{"compound": "Cu", "space_group": "Fm3̄m, #225", "system": "adsorbed Se* on the (111) facet, surface: vicinal (332) (unreconstructed), step: B (close-packed, triangular microfacet), terrace width: 11.7 Å, coverage: 1 Se/7.6 Å of step, site: mid-terrace hcp hollow, coordination: 3 Cu_terrace", "method": "DFT-PBEsol", "remark": "not checked against measurements", "energy relative to its best terrace site [eV]": 0.01}